Simulation summary

* diamond cubic elemental silicon (Fd-3m), interstitial Cl atom, charge 0, spin 1/2, about C2 symmetry, nucleus: Si with 4 Si at 2.33 to 2.36 Å, 5.51 Å from the atom with the most spin, mean of 4 alike: HSE (remark: the cell is far too small for this state; sensitive to the k-mesh; the isotropic part lacks core polarization) principal ²⁹Si hyperfine value (smallest in size) -13.7 MHz, principal ²⁹Si hyperfine value (middle in size) -13.8 MHz, principal ²⁹Si hyperfine value (largest in size) -15.1 MHz
* zinc-blende SiGe, Co atom occupying a Si lattice site, an ordered alloy, charge -1, spin 1, about Cs symmetry, nucleus: Si with 4 Ge at 2.39 to 2.41 Å, 3.96 Å from the atom with the most spin: HSE (remark: the isotropic part lacks core polarization) principal ²⁹Si hyperfine value (smallest in size) -7.47 MHz, principal ²⁹Si hyperfine value (middle in size) -8.11 MHz, principal ²⁹Si hyperfine value (largest in size) -10.3 MHz
* 4H-SiC (P63mc), Mg on Si's site next to N on C's site, 4H polytype, charge +1, spin 1, on the hexagonal site of C and the quasi-cubic site of Si, about Cs symmetry, nucleus: Si with 4 C at 1.85 to 1.88 Å, 1.85 Å from the atom with the most spin, mean of 2 alike, the lower in isotropic coupling's size of 2 such: HSE (remark: the isotropic part lacks core polarization) principal ²⁹Si hyperfine value (smallest in size) 11.2 MHz, principal ²⁹Si hyperfine value (middle in size) 12.5 MHz, principal ²⁹Si hyperfine value (largest in size) 13.0 MHz
* alpha-Al2O3 (R-3c), Si on Al's site next to Zn on Al's site, charge -1, spin 1/2, about C1 symmetry, nucleus: Si with 3 O at 1.68 to 1.74 Å, part of the defect and with the most spin: HSE (remark: this charge is never the stable one; the isotropic part lacks core polarization) principal ²⁹Si hyperfine value (smallest in size) -2463 MHz, principal ²⁹Si hyperfine value (middle in size) -2463 MHz, principal ²⁹Si hyperfine value (largest in size) -2604 MHz